Computed values

HSE06 run on α-Al2O3 (space group R-3c), C on O's site next to C on O's site, charge -1, spin 1/2, about C1 symmetry, nucleus: Al with 5 O at 1.81 to 2.12 Å and 1 C at 1.99 Å, 1.99 Å from the atom with the most spin (remark: the isotropic part lacks core polarization) finished: aluminum-27 A-tensor principal value closest to zero = 10.4 MHz, principal ²⁷Al hyperfine coupling of second-largest magnitude = 11.2 MHz, largest-magnitude principal component of A(²⁷Al) = 19.9 MHz
HSE06 run on 2H-AlN, pair made of a Hf-for-Al substitution and a Hf-for-Al substitution, charge 0, spin 1, about Cs symmetry, nucleus: Al with 4 N at 1.85 to 1.90 Å, 3.03 Å from the atom with the most spin (remark: the ground state is unsure; the isotropic part lacks core polarization) finished: aluminum-27 A-tensor principal value closest to zero = 6.31 MHz, principal ²⁷Al hyperfine coupling of second-largest magnitude = 7.52 MHz, largest-magnitude principal component of A(²⁷Al) = 8.20 MHz
HSE06 run on zircon-type HfSiO4, pair made of an Al-for-Si substitution and a P-for-Si substitution, charge -1, spin 1/2, about C1 symmetry, nucleus: Al with 4 O at 1.72 to 1.73 Å, part of the defect, 3.75 Å from the atom with the most spin (remark: this charge is never the stable one; the isotropic part lacks core polarization) finished: aluminum-27 A-tensor principal value closest to zero = 0.31 MHz, principal ²⁷Al hyperfine coupling of second-largest magnitude = -0.40 MHz, largest-magnitude principal component of A(²⁷Al) = -0.46 MHz
HSE06 run on α-quartz SiO2, pair made of an Al-for-Si substitution and a Ga-for-Si substitution, charge -1, spin 1/2, about C1 symmetry, nucleus: Al with 4 O at 1.70 to 1.82 Å, part of the defect, 1.82 Å from the atom with the most spin (remark: the isotropic part lacks core polarization) finished: aluminum-27 A-tensor principal value closest to zero = -22.3 MHz, principal ²⁷Al hyperfine coupling of second-largest magnitude = -25.9 MHz, largest-magnitude principal component of A(²⁷Al) = -26.1 MHz